Within LAK, W$_2$CoAl$_3$ in No. 166 is found to have a mean density of states in a window of roughly ±0.2 eV centred on E$_F$ of 0.273 states/eV per atom. Within r²SCAN, Hf$_4$CrC$_2$N$_3$ in No. 107 (on the lattice of Ti4CrC2N3) is found to have a mean density of states in a window of roughly ±0.2 eV centred on E$_F$ of 0.300 states/eV per atom, a spin polarisation in the vicinity of the Fermi level of 31.98 % and a highest spin moment of any atom of 1.959 μB. Within GGA-PBEsol, TiHf$_2$TaSi$_4$ in No. 47 (+1.5% uniaxial strain along [100], other dimensions held) is found to have a mean density of states in a window of roughly ±0.2 eV centred on E$_F$ of 0.526 states/eV per atom, a strain energy per atom of 2.652 meV/atom and a uniaxial stress σ (positive in tension) of 3.664 GPa. Within r²SCAN, Ti$_3$Pd$_5$ in No. 123 (+1.2% uniaxial strain along [100]) is found to have a mean density of states in a window of roughly ±0.2 eV centred on E$_F$ of 0.633 states/eV per atom, a strain energy per atom of 0.430 meV/atom and a uniaxial stress σ (positive in tension) of 0.661 GPa. Within vdW-DF-cx, ordered Ga$_2$S$_{0.5}$Se$_{1.5}$Te in No. 160 is found to have a mean density of states in a window of roughly ±0.2 eV centred on E$_F$ of 0.265 states/eV per atom. Within GGA-PBEsol, Na$_2$AgPd$_3$Al$_4$ in No. 115 is found to have a mean density of states in a window of roughly ±0.2 eV centred on E$_F$ of 0.376 states/eV per atom. Within HISS, Cr$_3$Au$_5$ in No. 65 (at 6 GPa) (remark: not the ground state) is found to have a mean density of states in a window of roughly ±0.2 eV centred on E$_F$ of 0.239 states/eV per atom, a spin polarisation in the vicinity of the Fermi level of -4.60 % and a highest spin moment of any atom of 4.152 μB. Within r²SCAN, HfPtGe in No. 189 is found to have a mean density of states in a window of roughly ±0.2 eV centred on E$_F$ of 0.320 states/eV per atom and a relative energy E$_{rel}$ (reference: Pnma structure) of 46.86 meV/atom.